Calculated properties

1. amorphous-phase InGaZnO4, In atom (bonded to 6 O at 2.12 to 2.52 Å), defect-free, quenched sample 6: LAK on r2SCAN geometries (remark: such values missed their lab check, which had only other elements; a learned potential made the glass) indium-115 quadrupolar coupling C_Q -180 MHz
2. B-Ta2O5, Ti on the Ta site, in the growth that favours it most, with chemical potentials relative to the elements of -7.8 eV for Ti and -8.07 eV for Ta: r2SCAN with HSE06 band edges (remark: not checked against measurements) energy of formation for net charge -1 with the electron chemical potential at the VBM 2.93 eV, energy of formation for net charge -2 with the electron chemical potential at the VBM 7.31 eV, defect formation energy E^f for a mid-gap Fermi level 0.56 eV
3. Ru(0001), with a quarter layer of O in hcp hollows (2×2), C atom (in CH3; bonded to 3 H, and to Ru of the surface) of the adsorbed product of the step Pt(MeCp)Me3 → Pt(MeCp)Me2* + Me*, coverage 0.99 per nm²: r2SCAN+rVV10 (remark: the product may have lower forms) interatomic distance between bonded C and H atoms 1.09 Å, adsorbate–substrate bond distance d(C–Ru) 2.13 Å, z coordinate relative to the highest non-hydrogen atom of the slab without adsorbate 0.9 Å
4. amorphous TaC with one added Zn atom, relaxed from the largest voids, mean over sites: DFT (r2SCAN) (remark: a learned potential made the glass) QB(Zn) at the TS of the lowest-Ea hop 0.33 e, volume assigned to zinc by Bader partitioning at the transition state of the lowest-activation-energy hop 13.0 Å^3, magnetic moment on Zn at the transition state for the lowest-energy-barrier hop 0.0 μB, minimum Zn–neighbour separation at the saddle point of the most facile hop 2.02 Å